Computed values

* K5SrCaP3 (I-4m2): MACE-MPA-0+D3(BJ) (machine-learned potential) (remark: doubtful: the cell and its end members may not have kept one structure) energy of mixing from K5Ca2P3 and K5Sr2P3 in the I4/mmm structure 5.655 meV/atom